DFT results

At the LAK on r2SCAN geometries level, an In atom (bonded to 5 O; 3.59 Å from the defect) at interstitial H (charge -1; as H on metal; nearest metals Zn at 1.7 Å, Zn at 1.7 Å, Zn at 2.6 Å, Zn at 2.8 Å and Zn at 3.3 Å) in non-crystalline InGaZnO4 (remark: such values missed their lab check, which had only other elements; a learned potential made the glass; usually not the lowest form at this charge; includes a lasting rearrangement of the glass) shows a nuclear quadrupole interaction constant C_Q(¹¹⁵In) of 184 MHz. According to scalar-relativistic LDA, an isolated pair of neutral Ru and Ba atoms (lowest electronic state found, relative to the separate atoms) (remark: not checked against measurements) has a two-body interaction energy at 0.8 Å separation of 657.1 eV, a two-body interaction energy at 0.9 Å separation of 414.1 eV, a two-body interaction energy at 1 Å separation of 258.6 eV, a two-body interaction energy at 1.1 Å separation of 159.9 eV, a two-body interaction energy at 1.2 Å separation of 97.85 eV and a two-body interaction energy at 1.3 Å separation of 58.98 eV. According to transition-state theory on optB88-vdW//r2SCAN+rVV10, the reaction O-H* + MoO2Cl2 → O-MoO2Cl* + HCl at a full inhibitor layer of (dimethylamino)trimethylsilane (bound by SiMe3(NMe2) + H* → SiC3H9* + C2H7N; 2.5 per nm²) on α-cristobalite SiO2(101) with 4.9 single silanols per nm² (1.63 nm² cell, gas at 10 Pa) (remark: not checked against measurements; with estimated vibrations) has a log10 of the site-normalized net reaction rate in s⁻¹ at 250 °C, with competing channels neglected of -7.1, a log10 of the site-normalized net reaction rate in s⁻¹ at 400 °C, with competing channels neglected of -6.0 and a log10 of the site-normalized net reaction rate in s⁻¹ at 550 °C, with competing channels neglected of -5.2. At the scalar-relativistic MP2 level, a pair of neutral Be and Hg atoms in vacuum (lowest-energy spin-unrestricted solution found) (remark: unlike r2SCAN's) shows a 2M_S at R = 1.4 Å of 0.00 and a 2M_S at R = 1.5 Å of 0.00.